We ran optB88-vdW on LaFe2Ga (P63/mmc) (spins ferromagnetic) and found that its magnetization M is 0.45 μB/atom.
When FeCaSrRaS6 (F-43m, #216) (ferromagnetically ordered) is calculated with optB88-vdW, the magnetization M is 0.30 μB/atom.
We ran vdW-DF-C09 on VZrHfS6 (P312, #149) and found that its magnetization M is 0.11 μB/atom.
When CrCuRb2Cl6 (P-3m1, #164) (++− spin pattern) is calculated with ωB97X, the magnetization M is 0.10 μB/atom.
We ran HISS on Al4Nb2Nd (I4/mmm, #139) and found that its magnetization M is 0.49 μB/atom.
We ran HSE on CoCu2Pb2O2S2 (I4/mmm, #139) and found that its magnetization M is 0.30 μB/atom.
We ran vdW-DF-cx on Co4Ir2WMo (Amm2, #38) and found that its magnetization M is 0.12 μB/atom.
We ran GGA-PBEsol on CuIrBa2O6 (I4/m, #87) (ε_biax = +3% in the (100) plane) (remark: doubtful: a missing or small moment may come from starting with too little spin, or none) and found that its magnetization M is 0.00 μB/atom.
When VRuCoAl (P4mm) (on the lattice of VRuCoGa) is calculated with AM05, the magnetization M is 0.23 μB/atom.
When FeCr5 (Cmmm, #65) is calculated with GGA-PBEsol, the magnetization M is 0.29 μB/atom.
When Rh4CoCr2V (I4/mmm, #139) is calculated with r²SCAN (remark: doubtful), the magnetization M is 0.17 μB/atom.
We ran MGGAC on CoUP2 (P4/nmm, #129) (ε_[001] = +2%, uniaxial) and found that its magnetization M is 0.63 μB/atom.
When ReMnSn2O6 (Fm-3m, #225) (keeping the Pb2MnReO6 lattice) is calculated with r²SCAN (remark: doubtful), the magnetization M is 0.37 μB/atom.
When Co2Fe2Ni3 (Cm) (on the lattice of Co2Pd2Ni3) is calculated with r²SCAN, the magnetization M is 1.70 μB/atom.
We ran HSE on TaMoSeTe3 (P3m1, #156) and found that its magnetization M is 0.14 μB/atom.
We ran PBEsol+U+SOC on NiPrO2 (P4/mmm, #123) and found that its magnetization M is 0.46 μB/atom.